Calculated properties

| Formula | Space group | System | Theory | Remark | Result |
|---|---|---|---|---|---|
| hexagonal Ni$_{4}$CaB | #191 | Al substitutional on B (AlB), substitution level 1/6 | r²SCAN | - | density of states within about 0.4 eV of the Fermi level 0.827 states/eV per atom |
| orthorhombic InAl$_{2}$Cu$_{2}$Ni$_{2}$ | #38 | - | r²SCAN | - | density of states within about 0.4 eV of the Fermi level 0.352 states/eV per atom; energy of mixing from Ni2Cu2Al3 and Ni2Cu2In3 in the I4mm structure 46.39 meV/atom |
| tetragonal Ca$_{8}$As$_{5}$Se | #82 | Si substitutional on As (SiAs) (site 1 of 2), substitution level 1/10 | HSE | - | density of states within about 0.4 eV of the Fermi level 0.296 states/eV per atom |
| CaPt7Sb2P2 | I4/mmm | In substituting for Sb, 1 in 4 | HSE | - | density of states within about 0.4 eV of the Fermi level 0.288 states/eV per atom |
| monoclinic Sc$_{2}$Y$_{2}$BBr$_{5}$ | #12 | Cl substitutional on Br (ClBr) (next to 3 Sc and 1 Y), substitution level 1/15 | HSE | - | density of states within about 0.4 eV of the Fermi level 0.302 states/eV per atom |
| monoclinic Zr$_{6}$C$_{3}$N$_{2}$ | #12 | - | OFR2 | - | density of states within about 0.4 eV of the Fermi level 0.311 states/eV per atom |
| trigonal WTaC | #164 | neutral C vacancy (VC) (next to 6 Ta), calculated in a cell of 48 atoms | GGA-PBEsol | - | density of states within about 0.4 eV of the Fermi level 0.430 states/eV per atom |
| trigonal Zn$_{3}$PtSc$_{3}$Si$_{2}$ | #157 | neutral interstitial Xe atom (Xe$_{\mathrm{i}}$), calculated in a cell of 27 atoms | HSE | - | density of states within about 0.4 eV of the Fermi level 0.261 states/eV per atom |
| orthorhombic Ga$_{4}$NP$_{2}$Sb | #25 | neutral Ga vacancy (VGa) (next to 4 P), calculated in a cell of 32 atoms | r2SCAN+SOC | - | density of states within about 0.4 eV of the Fermi level 0.163 states/eV per atom |
| orthorhombic CuYMg$_{4}$ | #65 | Mn substitutional on Mg (MnMg) (site 6 of 6), substitution level 1/32 | r²SCAN | - | density of states within about 0.4 eV of the Fermi level 0.506 states/eV per atom; spin polarisation near the Fermi level -1.92 %; net spin moment of the cell 4.116 μB; largest spin moment on one atom 4.361 μB |
| MoRh7 | Fm-3m | neutral Rh vacancy (next to 12 Rh), 32-atom cell | HSE12 | - | density of states within about 0.4 eV of the Fermi level 0.636 states/eV per atom |
| tetragonal Ir$_{3}$Fe | #123 | - | OFR2 | - | density of states within about 0.4 eV of the Fermi level 1.016 states/eV per atom; largest spin moment on one atom 2.653 μB |
| tetragonal YPt$_{2}$B$_{2}$C (yttrium platinum borocarbide) | #139 | neutral interstitial C (C$_{\mathrm{i}}$), calculated in a cell of 30 atoms | vdW-DF2 | - | density of states within about 0.4 eV of the Fermi level 0.288 states/eV per atom |
| rhombohedral V$_{2}$TaTiO$_{6}$ | #146 | neutral interstitial Li atom (Li$_{\mathrm{i}}$), calculated in a cell of 40 atoms | GGA-PBEsol | - | density of states within about 0.4 eV of the Fermi level 0.446 states/eV per atom; spin polarisation near the Fermi level 27.02 %; net spin moment of the cell 14.88 μB; largest spin moment on one atom 1.402 μB |
| tetragonal FeTiO$_{4}$ | #119 | Os substitutional on Fe (OsFe), substitution level 1/5 | r2SCAN+rVV10 | doubtful | density of states within about 0.4 eV of the Fermi level 0.193 states/eV per atom; spin polarisation near the Fermi level -7.40 %; net spin moment of the cell 15.97 μB; largest spin moment on one atom 3.642 μB |
| rhombohedral AlAg$_{4}$Mg$_{3}$ | #166 | neutral Mg antisite on the Ag site (MgAg) (8-fold site), calculated in a cell of 32 atoms | r²SCAN | - | density of states within about 0.4 eV of the Fermi level 0.242 states/eV per atom |